We ran r2SCAN+D3(BJ) on ZnSiN2 (R3m) and found that its electron effective mass is 0.25 m0. When YScInN3 (#107) ((110) plane strained biaxially by +3%) is calculated with PBE, the electron effective mass is 0.16 m0. When potassium tetrabromoplatinate (#123) is calculated with r2SCAN, the electron effective mass is 0.73 m0. When lead zirconate titanate 50/50 (#99) is calculated with PBEsol (remark: doubtful), the electron effective mass is 0.95 m0. We ran PBEsol on a nanosheet of W2SSe3 (in-plane uniaxial ε = +3%, ⊥ shortest lattice translation) and found that its electron effective mass is 0.30 m0. When lithium indium sulfide (#156) is calculated with PBE, the electron effective mass is 0.19 m0. When B2PN (#115) ((001) plane strained biaxially by -1.6%) is calculated with r2SCAN, the electron effective mass is 0.29 m0. When HfGeSiO6 (#3) is calculated with r2SCAN+rVV10, the electron effective mass is 0.60 m0. We ran r2SCAN on ZrP2S6 (Fdd2) and found that its electron effective mass is 1.86 m0. We ran LAK on HfTi3S8 (#115) and found that its electron effective mass is 0.21 m0. We ran PBE on WSe3 (P4/ncc) and found that its electron effective mass is 0.72 m0. We ran PBEsol on CdZnCl4 (I-4) (-1% biaxial strain in the (100) plane) and found that its electron effective mass is 0.45 m0. When HfTiS4 (#115) is calculated with PBEsol (remark: doubtful: the gap is so narrow that the bands may be inverted), the electron effective mass is 0.09 m0. We ran PBEsol on ZrSi7C8 (#156) and found that its electron effective mass is 0.93 m0. When In5AlN6 (P31m) is calculated with r2SCAN+D3(BJ)-ATM, the electron effective mass is 0.08 m0. We ran PBE on Sr2ZrTiO6 (#38) (fixed Ba2ZrTiO6 cell) and found that its electron effective mass is 0.97 m0. We ran r2SCAN on Mg4SnSiO8 (#216) and found that its electron effective mass is 0.36 m0. When W2S3Te (#44) is calculated with PBE+D3(BJ), the electron effective mass is 0.44 m0. When cotunnite (lead dichloride) (#62) ((010) plane strained biaxially by +3.6%) is calculated with WC (remark: doubtful: the k-points may have missed a band edge, or a crossing of bands), the electron effective mass is 0.98 m0. We ran RPBE on SiGe (#119) and found that its electron effective mass is 0.28 m0. We ran PBEsol on lanthanum scandium oxide (#164) and found that its electron effective mass is 1.68 m0. When orthorhombic magnesium silicon nitride (#33) (shear strain of +6.75% between the [010] and [001] directions) is calculated with LDA, the electron effective mass is 0.38 m0. When Ge4SSe3 (#6) is calculated with GLLB-SC, the electron effective mass is 0.26 m0. We ran mBJ on Ge2ZrO6 (Immm) and found that its electron effective mass is 0.37 m0.